Computed values

compound; space group; case; method; remark; theoretical band gap [eV]
Rb; -; (001) film, about 11 Å thick; hybrid DFT (HSE06); -; 0.0
O2 Se1; Pmc21; -; GW (G₀W₀@r2SCAN); -; 5.8
ordered Mg0.25Zn0.75WO4; C2; -; hybrid DFT (HSE06); -; 4.6
Ni1 Si2; -; thin film exposing the (311) face, ≈15-Å-thick layer; hybrid DFT (HSE06); -; 0.0
ordered Cd0.8Zn0.2Se0.2Te0.8 (100) surface; I-4m2; 4.5 Å thick layer; hybrid DFT (HSE06); -; 2.6
Fe3 Ti2 Zr1; P4/mmm; -; OFR2; -; 0.0
TeSeO4; Pmc21; -; RS-DDH; -; 5.3
Y2CS; P63/mmc; (11-20) surface, 7.3 Å film; hybrid DFT (HSE06); -; 1.6
Ru1 V2 (10-10) surface; P-3m1; 10.7 Å thick layer; HSE12s; -; 0.0
Ag2 Mg1 Se4 Ti1 (100) surface; I-4; 14.8 Å thick layer; mTASK; -; 1.3
Ti5WRu6; Immm; (001) surface, 12.9 Å film; hybrid DFT (HSE06); -; 0.0
Cu2 Se2 Si1 Te2 Zn1; Fmm2; -; DFT (PBEsol); doubtful: the gap is so narrow that the bands may be crossed or inverted; 0.0